We ran ωB97X-D3(BJ) on gaseous PCl2(NEtMe)⁺ (doublet, cation of: dichloro(ethylmethylamino)phosphine) (remark: the ion is at best metastable) and found that its P–Cl distance (center to ligand) is 1.973 Å, its distance between P and N is 1.642 Å, its bond angle ∠(Cl–P–Cl) is 108 ° and its θ(Cl–P–N) is 108 °.